First-principles data

When Na5 Sb1 (space group Pmmn, no. 59) is calculated with r2SCAN, the formation energy is -0.28 eV per atom.

We ran r2SCAN+rVV10 on Cs4 S3 Te3 (space group P2₁/m, no. 11) and found that its formation energy is -0.99 eV per atom.

We ran r2SCAN on Li1 Pd2 Rh1 Ru4 (space group P3̄m1, no. 164) and found that its formation energy is -0.09 eV per atom.

When B5 C1 Mg3 (space group P6̄m2, no. 187) is calculated with r2SCAN, the formation energy is -0.13 eV per atom.

We ran HSE06 on calcium-ferrite-type CaGa2O4 (space group Pnma) and found that its formation energy is -2.28 eV per atom.

When dichlorine oxide (Cl₂O) (space group Imm2, no. 44) is calculated with rev-vdW-DF2, the formation energy is 0.13 eV per atom.

Experiment gives WOCl4 (I4) a formation enthalpy of -671.11 kJ/mol, or -1.1593 eV/atom (single crystal, 298.15 K, solution calorimetry). We ran r2SCAN+rVV10 on tungsten oxytetrachloride (WOCl₄) (space group I4, no. 79) and found that its formation energy is -1.44 eV per atom.

When Bi3 O1 Sr6 (space group Cmc2₁, no. 36) is calculated with r2SCAN+rVV10, the formation energy is -1.36 eV per atom.

When Mg2AuAlO4 (space group P2/m) is calculated with r2SCAN+rVV10, the formation energy is -2.55 eV per atom.

We ran r2SCAN on F17 K3 Pb5 Th1 (space group Pm, no. 6) and found that its formation energy is -3.04 eV per atom.

When K1 Na1 Ni2 O4 (space group P1, no. 1) is calculated with r2SCAN+U, the formation energy is -1.25 eV per atom.

When CoScTe (space group F-43m) is calculated with r2SCAN, the formation energy is -0.77 eV per atom.

We ran r2SCAN+rVV10 on Ge3 Te4 (space group R3̄m, no. 166) and found that its formation energy is -0.03 eV per atom.

When Lu2O2Se (space group P63/mmc) is calculated with r2SCAN+rVV10, the formation energy is -3.41 eV per atom.

We ran r2SCAN on Bi1 S3 Sc1 (space group R3m, no. 160) and found that its formation energy is -1.24 eV per atom.

In the lab, La2W3O12 (C2/c) shows a formation enthalpy of -4540 kJ/mol. When lanthanum(III) tungstate (La₂W₃O₁₂) (space group Ia3̄d, no. 230) is calculated with r2SCAN0, the formation energy is -2.76 eV per atom.

We ran r2SCAN on Rh3Ir5Sb8Se6S2 (space group P1) and found that its formation energy is -0.58 eV per atom.

When Fe1 Mn1 Ni6 (space group Fm3̄m, no. 225) is calculated with r2SCAN, the formation energy is -0.18 eV per atom.

We ran r2SCAN on Bi3 O11 Pt3 (space group Pn3̄, no. 201) and found that its formation energy is -0.99 eV per atom.

When Ir2 Os1 P4 Pt1 Te4 (space group P1, no. 1) is calculated with HSE06, the formation energy is -0.59 eV per atom.

When Al1 As3 Cd1 Si1 (space group I4̄2d, no. 122) is calculated with HSEsol, the formation energy is -0.31 eV per atom.

When gold monosulfide (AuS) (space group Imma, no. 74) is calculated with r2SCAN, the formation energy is -0.08 eV per atom.

When Al3 Si1 Sr1 (space group I4mm, no. 107) is calculated with r2SCAN, the formation energy is -0.26 eV per atom.

We ran rev-vdW-DF2 on Au2 Li1 (space group R3̄m, no. 166) and found that its formation energy is -0.33 eV per atom.